According to DFT (PBEsol), CdLa2MnO6 (R3) (R3 order with 57% unlike pairs) has a maximum local spin moment of 2.519 μB and an energy difference ΔE with respect to the R-3 ordered configuration of 58.08 meV atom⁻¹. At the HISS level, orthorhombic CuSrO2 ([010] axis strained uniaxially by -1%) shows a maximum local spin moment of 0.765 μB, an energy relative to the unstrained structure of 0.608 meV atom⁻¹ and an axial stress under uniaxial loading (tensile positive) of -1.437 GPa. According to DFT (r2SCAN), K2MnGeF6 (R-3) (+2% biaxial strain in the (0001) plane, other dimensions held) has a maximum local spin moment of 4.594 μB, an energy relative to the unstrained structure of 4.520 meV atom⁻¹ and a mean in-plane stress σ_∥ (positive = tensile) of 2.785 GPa. At the hybrid DFT (HSE06) level, ZnCe3N (No. 123) (same cell size and shape as La3ZnN) shows a maximum local spin moment of 0.983 μB. According to DFT (r2SCAN), neptunium trihydride (No. 164) (+2.4% biaxial strain parallel to (0001)) (remark: doubtful: the result may have an error that comes from the set-up or the analysis) has a maximum local spin moment of 3.014 μB. At the hybrid DFT (HSE06) level, CrZrMg2N4 (No. 10) shows a maximum local spin moment of 2.650 μB. According to DFT (PBEsol), terbium oxyselenide (No. 139) has a maximum local spin moment of 5.796 μB. Experimentally, Tb2O2Se (P-3m1) has an ordered moment of 6.5 μB (for Tb, 1.5 K). At the hybrid DFT (HSE06) level, ordered Mn2Ga0.5Al0.5N (No. 187) shows a maximum local spin moment of 3.239 μB. According to HSE03, WMnP2 (No. 194) has a maximum local spin moment of 2.847 μB. At the hybrid DFT (HSE06) level, NdRbS2 (No. 166) (applied [0001]–[11-20] shear of +1.5%) shows a maximum local spin moment of 2.852 μB. At the DFT (PBEsol) level, holmium monoselenide (No. 139) (uniaxial [100] strain of +3%, laterally clamped) shows a maximum local spin moment of 3.364 μB and an axial stress under uniaxial loading (tensile positive) of 3.046 GPa. According to hybrid DFT (HSE06), cerium vanadate (No. 15) (same cell size and shape as CeNbO4) has a maximum local spin moment of 0.936 μB.